At the B3LYP-D4/C-PCM level, the TS3 structure on the aqueous-phase pathway for Ge–Si scission of Ge(OH)<sub>3</sub>-SiH<sub>3</sub> (a molecular model of SiGe) by the OH⁻ anion (3 further explicit waters, etchant at 1 mol/L, associative path; at this point: H transfer) shows a Ge–Si distance to the leaving group of 4.135 Å and an imaginary frequency (absolute value) of 1030 1/cm. At the scalar-relativistic ωB97M-V level, an isolated neutral Zn–Lu atom pair (collision treated classically, repulsive wall only, lowest state found, as a function of relative translational energy) (remark: not checked against measurements) shows a MTCS at 100 eV of 4.34 Å², a MTCS at 300 eV of 2.75 Å², a MTCS at 1000 eV of 1.58 Å² and a MTCS at 3000 eV of 0.890 Å². At the r2SCAN+rVV10 with HSE06 band edges level, Pd substituting for Mo in molybdenite (MoS<sub>2</sub>) [P6<sub>3</sub>/mmc, #194] (remark: less sure for a partly filled d or f shell; a charge may not be stable; a lower state may be missing) shows a trap level E<sub>t</sub> − E<sub>v</sub> (−1/−2) of 1.33 eV and a trap depth E<sub>c</sub> − E<sub>t</sub> (−1/−2) of 0.15 eV. According to HSE06, Pd substituting for W in 2H-WSe<sub>2</sub> (remark: less sure for a partly filled d or f shell) has a trap level E<sub>t</sub> − E<sub>v</sub> (+1/0) of 0.20 eV, a trap depth E<sub>c</sub> − E<sub>t</sub> (+1/0) of 1.31 eV, a trap level E<sub>t</sub> − E<sub>v</sub> (0/−1) of 0.74 eV and a trap depth E<sub>c</sub> − E<sub>t</sub> (0/−1) of 0.77 eV. According to LAK on r2SCAN geometries, an O atom (bonded to 2 In and 1 Ga; 2.95 Å from the defect) at an O vacancy holding two H (charge +2; as one H on metal and a hydroxyl; the missing O was bonded to 2 In and 2 Zn; nearest metals In at 2.0 Å, In at 2.2 Å, Zn at 2.2 Å, Zn at 2.3 Å and Ga at 3.4 Å) in low-density a-InGaZnO<sub>4</sub> (ρ = 5.24 g/cm³) (remark: such values missed their lab check; a learned potential made the glass) has a ¹⁷O QCC (C_Q) of 4.85 MHz. At the rev-vdW-DF2//r2SCAN+rVV10 level, CF<sub>3</sub> adsorbed on α-cristobalite SiO<sub>2</sub>(101) with 2.4 –OSi(CH3)3 and 2.4 –OH per nm² (undissociated, 0.61 molecules/nm²) (remark: not checked against measurements; one of several forms of this termination; at best metastable, as a reacted form is lower in r2SCAN+rVV10) shows a ΔE<sub>ads</sub> (negative means binding) of -0.21 eV. According to r2SCAN+rVV10, N-adsorbed Cu(111) (θ = 18.2 N/nm², initially adsorbate-free surface) (periodic surface cell, 0.66 nm² in area) (remark: a rebuilt layer, which a real surface needn't reach; from a provisional projection) has an average ICOHP of the intact Cu–Cu back bonds before surface modification, for a lifted surface Cu that binds 2 added N of -0.86 eV and a ⟨ICOHP⟩ of intact backbonds to Cu after modification (lifted surface Cu bound to 2 added N) of -0.49 eV. At the DD-PBE0 on HSE06 geometries level, C substituting for O in B4 ZnO (charge +1, spin 3/2, about C3v symmetry, nucleus: Zn with 4 O at 1.96 to 1.99 Å, 3.81 Å from the atom with the most spin, mean of 6 alike) (remark: this charge is never the stable one; the sign means little, as η is near 1) shows a zinc-67 nuclear quadrupole coupling constant (NQCC) of 3.99 MHz.